Computed values

## Zr2Zn2AlIn3 in Fmmm
LDA results
remark: doubtful: it includes the strain energy of another functional's geometry
enthalpy of mixing ΔH<sub>mix</sub> from the P4/mmm end members ZrZnAl<sub>2</sub> and ZrZnIn<sub>2</sub>: 17.81 meV per atom